Calculated properties

At the DFT (PBEsol) level, a two-dimensional crystal of Cr2IBr5 (biaxial in-plane strain ε = +2%) (remark: doubtful) shows a valence band maximum below the vacuum level of 6.11 eV.

According to r2SCAN+D3(BJ), a sheet of ScInSe2Te (remark: doubtful) has a valence band maximum below the vacuum level of 5.29 eV.

At the HSE06@PBE level, a sheet of W3S4Se2 (remark: doubtful) shows a valence band maximum below the vacuum level of 5.41 eV.

According to DFT (r2SCAN), a two-dimensional crystal of titanium(II) bromide (uniaxial strain ε_xx = +2.4%, x ∥ shortest lattice vector) has a valence band maximum below the vacuum level of 4.54 eV.